Calculated properties

SevenNet-l3i5 (machine-learned potential) predicts that triclinic ordered Ni5Si0.5Ge0.5 [#2] has a bulk modulus B0 of 206 GPa.

SevenNet-l3i5 (machine-learned potential) gives rhombohedral Bi2CaSc [#166] a bulk modulus B0 of 38 GPa.

PET-OMAD-S (machine-learned potential) gives orthorhombic Ge2MoPt2Si [#26] a bulk modulus B0 of 182 GPa.

PET-MAD-S 1.6 (machine-learned potential) gives AgSnSiAs3 [P1] a bulk modulus B0 of 59 GPa.

PET-OMat-S (machine-learned potential) predicts that Hf5ZrFeSn2 [Amm2] has a bulk modulus B0 of 112 GPa.

HSE06 gives hexagonal CuMgP [#194] a bulk modulus B0 of 88 GPa.

PET-MAD-S 1.6+D3(BJ) (machine-learned potential) gives trigonal SSe5Sn3 [#157] a bulk modulus B0 of 37 GPa.

PET-OMAD-S (machine-learned potential) predicts that Cd6Se5Te [P31m] has a bulk modulus B0 of 49 GPa.